Computed values

With transition-state theory on r²SCAN+rVV10 (no better than guessing on published processes), we obtain for the initial uptake of bis(ethylcyclopentadienyl)ruthenium after the inhibitor C6H6 (100 Pa; a layer with a one-molecule gap in each cell wherever it stays) on bare Ru(0001) versus methylated amorphous SiO2 (SiOCH model) with 2.8 Si-CH3 per nm² and 1.4 OH per nm² (p_precursor = 10 Pa) (remark: this method missed its lab check on sticking probabilities; first steps on ideal surfaces, not a film's selectivity; one patch of a glass that a learned potential made; the slab may have a lower form; this approach missed its lab check on selectivity; uptake on Ru(0001) is rough; uptake on SiOCH may be too high) a log10 of the Ru(0001)/SiOCH uptake rate ratio at 250 °C of 14.4.